Calculated properties

Within r2SCAN+rVV10, the reaction [C6H5N]H* + Mo(NtBu)2(NMe2)2 → [C6H5N]Mo(NtBu)2(NMe2)* + HNMe2 (Mo(NtBu)2(NMe2)2 = bis(tert-butylimido)bis(dimethylamido)molybdenum) at a full inhibitor layer of aniline (bound by aniline + OH* → C6H6N* + H2O; 4.5 per nm²), less one molecule per cell, on amorphous Al2O3 with 7.2 OH per nm² (1.11 nm² cell) (remark: one patch of a glass that a learned potential made; the slab has a lower form) is found to have a Bader charge of the reacting H atom at the transition state of 0.46 e and a Bader charge of the reacting Mo atom at the transition state of 2.26 e.
The reaction O-H* + Si(nBu)(OH)3 → O-Si(nBu)(OH)2* + H2O (Si(nBu)(OH)3 = butyltrihydroxysilane) on methylated amorphous SiO$_{2}$ with 2.8 Si-CH$_{3}$/nm² and 1.4 OH/nm² (model of SiOCH) (1.45 nm² cell) was studied in r2SCAN+rVV10 (remark: one patch of a glass that a learned potential made; the slab may have a lower form), where its Bader charge of the reacting H atom at the transition state equals 0.66 e and its Bader charge of the reacting Si atom at the transition state equals 3.22 e.
The reaction N-H* + MoCl5 → N-MoCl4* + HCl at a full inhibitor layer of 1,2-ethanedithiol (bound by ethanedithiol + NH2* → C2H5S2* + NH3; 3.4 per nm²), less one molecule per cell, on amorphous Si3N4 with 4.3 NH2 and 4.3 NH per nm² (1.16 nm² cell) was studied in r2SCAN+rVV10 (remark: an unconfirmed saddle; one patch of a glass that a learned potential made; the reference layer relaxed to a lower form; the slab has a lower form), where its Bader charge of the reacting H atom at the transition state equals 0.45 e, its Bader charge of the reacting Mo atom at the transition state equals 2.07 e and its Bader charge of the reacting Cl atom at the transition state equals -0.73 e.
Within r2SCAN+rVV10, the reaction O-H* + HfCl4 → O-HfCl3* + HCl at a full inhibitor layer of bis(dimethylamino)dimethylsilane (bound by SiMe2(NMe2)2 + H* → SiC4H12N* + C2H7N; 1.7 per nm²) on non-crystalline HfO$_{2}$ with 6.7 surface OH groups per square nanometer (1.19 nm² cell) (remark: one patch of a glass that a learned potential made) is found to have a Bader charge of the reacting H atom at the transition state of 0.43 e, a Bader charge of the reacting Hf atom at the transition state of 2.58 e and a Bader charge of the reacting Cl atom at the transition state of -0.50 e.